Calculations on GaSe 4-layer slab, AbbA/BccB/CaaC/BccB stacking (stacking listed bottom to top, anions in uppercase) with HSE06 on r2SCAN+rVV10 geometries (remark: not checked against measurements) yield a share of the conduction band minimum on layer 1 from the bottom of 20 %, a share of the conduction band minimum on layer 2 from the bottom of 32 %, a share of the conduction band minimum on layer 3 from the bottom of 30 % and a share of the conduction band minimum on layer 4 from the bottom of 18 %.